Calculated properties

a collision-limit estimate on ωB97M-V//PBE0-D3(BJ) gives the gas-phase reaction SeMe(nPr) → SeMe + nPr (remark: not checked against measurements) a log₁₀ of the upper-bound high-pressure-limit rate coefficient in s⁻¹ at 200 °C of -8.9, a log₁₀ of the upper-bound high-pressure-limit rate coefficient in s⁻¹ at 300 °C of -4.0 and a log₁₀ of the upper-bound high-pressure-limit rate coefficient in s⁻¹ at 400 °C of -0.6.
LDA gives perovskite SrHfO3:Sc,F (1 Sc_Hf + 1 F_O per 8 f.u.) (lowest-energy configuration found, zero stress, space group P1, pseudocubic axes a ≤ b ≤ c, single-domain response at 0 K and constant strain) (remark: not checked against measurements) a large-signal permittivity along a over ±1 MV/cm of 27.0, a field-induced polarization along a at 1 MV/cm (stiffer sense) of 2.30 μC/cm², a dielectric energy density under 1 MV/cm applied in the less polarizable sense along a of 1.15 J/cm³, a polarization change ΔP along a under 1 MV/cm applied in the dielectrically softer sense of 2.31 μC/cm² and an a-axis stored energy density U at 1 MV/cm for the softer polarity of 1.15 J/cm³.
r²SCAN gives an interstitial N atom at the coincidence interface formed by the Al3Sc(111) and Ti(0001) surfaces (most stable site, one solute atom per 0.87 nm², matched at 1:4 surface cells, rotated by 0°, Ti strained by -1.6% and -1.6%) (remark: an idealized interface, with no sites tried inside the Ti) a d_min(N-Al) at the N solute of 1.99 Å, a d_min(N-Ti) at the N solute of 2.07 Å, a d_min(N-Sc) at the N solute of 2.15 Å and a N solute Voronoi volume of 8.8 Å3.
transition-state theory on ωB97M-V//PBE0-D3(BJ) gives the gas-phase reaction BCl3 + H2O → BCl2(OH) + HCl (remark: not checked against measurements; the barrier from the reactants' complex may be much higher) a log10 of the pseudo-first-order rate constant in s⁻¹ at 100 Pa of co-reactant and 200 °C of -1.4, a log10 of the pseudo-first-order rate constant in s⁻¹ at 100 Pa of co-reactant and 300 °C of -0.6 and a log10 of the pseudo-first-order rate constant in s⁻¹ at 100 Pa of co-reactant and 400 °C of 0.0.
GGA-PBEsol predicts that the band of the N-C stretch of CH2 bonded to C and N (mixed with the rock of CH3 bonded to C; the lower in wavenumber of 2 such; 2 modes per cell) at the reacting site after the step Hf(NEtMe)4 → Hf(NEtMe)3* + NEtMe* on p(2×2) asymmetric-dimer phase of bare Si(100) (cell area 1.2 nm²) (remark: not checked against measurements; the product may have lower forms; rough, from few k-points) has a total in-plane IR intensity per cell (both components added) of 99 km/mol.
r²SCAN gives V_Lu in LuSi (Cmcm) (remark: this method missed its lab check on diffusion in compounds) a migration barrier along the a axis of 2.29 eV, a Qa (E_f + Em), stoichiometric crystal at 300 °C of 4.40 eV, a migration energy Em (∥ b) of 2.98 eV, an activation energy Q for diffusion ∥ b, defect formation energy plus migration barrier, stoichiometric compound at 300 °C of 5.08 eV, a migration barrier along c of 2.29 eV and a defect formation energy plus migration barrier along the c axis, stoichiometric crystal at 300 °C of 4.40 eV.
RPBE//rev-vdW-DF2 gives SiI4 surface species on an WSi2(112) slab (tetragonal, Si-terminated) (remark: the same calculation in rev-vdW-DF2 missed its lab check; a pose with a barely broken bond is lower; some starts fell apart, so it may be short-lived) an adsorption energy E_ads (negative = bound) of 0.31 eV and a formation energy relative to HI(g), SiH4(g) and H2(g) of -2.01 eV.
rev-vdW-DF2 on r2SCAN+rVV10 geometries gives the reaction Hf-N + H2O → Hf-OH + H-N of one molecule with one Hf-N bond in Hf2Si2O5N2 in the amorphous state (minimum encountered when sampling such bonds) (remark: the same calculation in r2SCAN+rVV10 missed its lab check on reaction energies; a learned potential made the glass; the search is unsure in glasses with a metal; the attacked bond doesn't fully break) a ΔE_rxn (vs. free molecule + empty glass, negative = favourable) of -1.56 eV.